Calculated properties

We ran PBEsol on ScNi3H in Pm-3m and found that its mean atomic volume is 10.1 Å3/atom.

We ran r²SCAN on Ti3Fe3Ir3Ga2Ge in Imm2 and found that its mean atomic volume is 13.4 Å3/atom.

We ran r²SCAN+rVV10 on Cr(NH$_3$)$_4$O(OH)·2H$_2$O in Cm and found that its mean atomic volume is 7.6 Å3/atom.

We ran r²SCAN on In$_2$TaO$_5$ in P-1 and found that its mean atomic volume is 13.4 Å3/atom.

We ran r²SCAN+rVV10 on BiNbSbSe6 in P-1 and found that its mean atomic volume is 27.3 Å3/atom.

We ran r²SCAN+rVV10 on VAu$_5$BeSb$_3$ in Cm and found that its mean atomic volume is 19.7 Å3/atom.

We ran r²SCAN+rVV10 on Li$_{26}$MgBi$_9$ in P6$_3$/mcm and found that its mean atomic volume is 21.0 Å3/atom.

When SrTiInSi$_2$ in P4/nmm is calculated with r²SCAN, the mean atomic volume is 22.1 Å3/atom.

We ran r²SCAN+U on MgCoPdO$_3$ in P2/m and found that its mean atomic volume is 10.0 Å3/atom.

When Sr2SnC3 in P21/m is calculated with r²SCAN+rVV10, the mean atomic volume is 22.7 Å3/atom.

When AlCrGeSe$_5$ in P-1 is calculated with r²SCAN+rVV10, the mean atomic volume is 25.5 Å3/atom.

When Mg$_2$InC in C2/m is calculated with r²SCAN, the mean atomic volume is 17.6 Å3/atom.